Computed values

- Th4O4Se3S (space group I4mm): DFT (LDA) (remark: doubtful: it includes the strain energy of another functional's geometry) enthalpy of mixing ΔH$_{mix}$ from the P4/nmm end members ThOSe and ThOS 7.755 meV/atom